{"compound": "FeCo", "system": "thin film exposing the (110) face, ~12 Å thick", "method": "PBE", "magnetic moment [μ_B/atom]": 2.3}
{"compound": "(100)-oriented tetragonal CoSbO4 surface", "space_group": "I-4m2", "system": "slab thickness = 3.9 Å", "method": "PBE", "remark": "doubtful", "magnetic moment [μ_B/atom]": 0.3}
{"compound": "(001)-oriented monoclinic Cr3Te4 surface", "space_group": "C2/m", "system": "slab thickness = 18.4 Å", "method": "PBE", "magnetic moment [μ_B/atom]": 1.4}
{"compound": "rhombohedral BiMnSbTe4", "space_group": "R3m", "method": "r2SCAN+rVV10", "magnetic moment [μ_B/atom]": 0.7}
{"compound": "triclinic MoV2TiO8", "space_group": "P-1", "method": "HSE06", "magnetic moment [μ_B/atom]": 0.3}
{"compound": "trigonal MnP2O6", "space_group": "P-31m", "method": "PBE", "magnetic moment [μ_B/atom]": 0.6}
{"compound": "CrMn3Te4", "space_group": "P-3m1", "system": "(10-10) surface, 3.6 Å film", "method": "PBEsol", "remark": "not the ground state; doubtful", "magnetic moment [μ_B/atom]": 2.0}